DFT results

H-terminated Si(100)-(2×1) with one H per dimer atom, reaction Si-H* + LaCp3 → Si-La(C5H5)2* + CpH (ligand exchange on a hydrogen-ended surface), simulation cell of area 1.18 nm²; HSE06-D3(BJ)//r2SCAN+rVV10 (remark: its k-points omit Γ, so the gap may be too wide); slab LUMO energy relative to vacuum after the reaction step (any gaseous product removed): -2.71 eV
(101) face of α-cristobalite (SiO₂) bearing 4.9 single silanols (≡Si–OH) per square nanometre, reaction O-SiH2(NHtBu)* + iPrOH → O-SiH2(OiPr)* + tBuNH2 (co-reactant's ligand exchange; following O-H* + SiH2(NHtBu)2 → O-SiH2(NHtBu)* + tBuNH2; the grafted Si is bonded to one O of the surface), simulation cell of area 1.63 nm²; HSE06-D3(BJ)//r2SCAN+rVV10; slab LUMO energy relative to vacuum after the reaction step (any gaseous product removed): -0.84 eV
H-terminated Ge(100)-(2×1) (one H per dimer atom), etch step (*Ge)2(*GeH)Ge• + HCl(g) → (*Ge)2(*GeH)GeCl + H(g) (the dangling bond taking Cl from HCl), in-plane cell area of 1.28 nm²; r2SCAN+rVV10 (remark: its k-points omit Γ, so the gap may be too wide); lowest unoccupied energy level of the slab relative to vacuum after the reaction step and removal of any gaseous product: -3.83 eV
hydroxylated α-Al₂O₃(0001), with 15.3 bridging OH per nm², reaction O-H* + Al(iBu)3 → O-Al(iBu)2* + isobutane (first ligand exchange), simulation cell of area 1.37 nm²; HSE06-D3(BJ)//r2SCAN+rVV10; slab LUMO energy relative to vacuum after the reaction step (any gaseous product removed): -1.03 eV